Computed values

| formula | symmetry | case | theory | remark | result |
|---|---|---|---|---|---|
| diamond cubic silicon | Fd-3m, No. 227 | N$_{i}$–O$_{i}$ complex, charge 0, spin 1/2, about Cs symmetry, nucleus: Si with 4 Si at 2.34 to 2.36 Å, 3.78 Å from the atom with the most spin, mean of 2 alike | hybrid DFT (HSE06) | this charge is never the stable one | net spin on the atom (in its Voronoi cell) 0.031 electrons; net s spin on the atom (in its PAW sphere) 0.003 electrons; net p spin on the atom (in its PAW sphere) 0.010 electrons; net d spin on the atom (in its PAW sphere) 0.001 electrons |
| alpha-quartz silica | - | Al$_{Si}$–F$_{i}$ complex, charge +1, spin 1/2, about C1 symmetry, nucleus: Si with 4 O at 1.60 to 1.62 Å, 3.63 Å from the atom with the most spin | PBEsol on HSE06 geometries | a lower, rearranged state exists; HSE06, which gave the structure, may spread the hole too far | net spin on the atom (in its Voronoi cell) -0.002 electrons |
| zincblende Si$_{0.5}$Ge$_{0.5}$ | F-43m, No. 216 | Va$_{Ge}$–F$_{i}$ complex, an ordered alloy, charge -1, spin 1, about Cs symmetry, nucleus: Si with 4 Ge at 2.40 to 2.41 Å, 2.41 Å from the atom with the most spin, mean of 2 alike | r2SCAN on HSE06 geometries | - | net spin on the atom (in its Voronoi cell) 0.051 electrons |
| monoclinic hafnia | P2$_{1}$/c, No. 14 | N$_{O}$–N$_{O}$ complex, charge -1, spin 1/2, on the O site with 4 Hf at a mean 2.20 Å and the O site with 4 Hf at a mean 2.20 Å, about Ci symmetry, nucleus: Hf with 6 O at 2.04 to 2.26 Å and 1 N at 2.17 Å, 2.17 Å from the atom with the most spin, mean of 2 alike | r2SCAN on HSE06 geometries | this charge is never the stable one | net spin on the atom (in its Voronoi cell) 0.008 electrons |
| 4H-silicon carbide | - | Va$_{C}$–Va$_{C}$ complex, 4H polytype, charge -1, spin 1/2, on the quasi-cubic site of C and the quasi-cubic site of C, about C1 symmetry, nucleus: Si with 4 C at 1.88 to 1.89 Å, 3.05 Å from the atom with the most spin | PBEsol on HSE06 geometries | - | net spin on the atom (in its Voronoi cell) 0.018 electrons |
| β-Si3N4 | P63/m | Fe on Si's site, charge -1, spin 5/2, about Cs symmetry, nucleus: Si with 4 N at 1.68 to 1.75 Å, 3.05 Å from the atom with the most spin, mean of 2 alike | r2SCAN on HSE06 geometries | - | net spin on the atom (in its Voronoi cell) 0.016 electrons |